First-principles data

formula  functional  remark  result
F interstitial in amorphous InGaZnO4  HISS  a learned potential made the glass; not checked against measurements; a lower hop is often missed; one hop doesn't show how mobile it is  standard deviation over sites of the lowest single-hop barrier (charge -1, F moves to another place) 0.43 eV
H interstitial in an amorphous In-La mixed oxide (In:La = 5:1 by moles of metal)  HISS  a learned potential made the glass; not checked against measurements  standard deviation over sites of the lowest single-hop barrier (charge +1, the proton moves to another O) 0.35 eV; standard deviation over sites of the lowest single-hop barrier (charge -1, H moves among the metals) 0.23 eV